Calculated properties

compound & space group & system & method & remark & E$_{surf}$ [J/m2] \\
\hline
IrGa$_{2}$ & P-62m & (10-10) slab, 18.4 Å film & r2SCAN+SOC & doubtful: it includes the strain energy of another functional's geometry & 1.41 \\
NbPt$_{2}$ & I4/mmm & (1 1 0) slab, 11.9 Å film & DFT (PBEsol) & - & 1.91 \\
Sr$_{2}$Ag$_{2}$Ga & C2/c & (0 1 0) slab, 12.1 Å film & HSE06 hybrid DFT & doubtful: it includes the strain energy of another functional's geometry & 0.64 \\
Zr$_{6}$Ti$_{12}$O & R-3m & (0001) slab, 9.6 Å film & MACE-MPA-0 (machine-learned potential) & - & 1.69 \\
Zr$_{2}$MoRh & Fm-3m & (1 1 0) slab, 9.2 Å film & DFT (PBEsol) & - & 2.26 \\
InNiF$_{6}$ & R-3 & (10-10) slab, 7.3 Å film & DFT (PBEsol) & - & 0.66 \\
ordered Hf$_{0.5}$Zr$_{0.5}$N & Pmmn & (1 0 0) slab, 14.1 Å film & MACE-MPA-0 (machine-learned potential) & - & 2.19 \\
Tl$_{5}$BiTe$_{4}$ & C2/m & (0 1 0) slab, 9.0 Å film & DFT-LDA & doubtful: it includes the strain energy of another functional's geometry & 0.33 \\